Crystal, System, Method, W–Cl distance (bond broken in the reaction) [angstrom], W-Cl Mayer bond order (bond broken by the reaction), Al–C distance (bond broken in the reaction) [angstrom], Al-C Mayer bond order (bond broken by the reaction), W–C separation for the bond created by the reaction [angstrom], Mayer bond index of the W-C bond that the reaction creates
product complex of the vapor-phase ligand redistribution WO2Cl2 + Al(C2H5)3 → WO2(C2H5)Cl + Al(C2H5)2Cl, singlet state, ωB97X-D3(BJ), 2.68, 0.45, 4.09, 0.00, 2.10, 1.06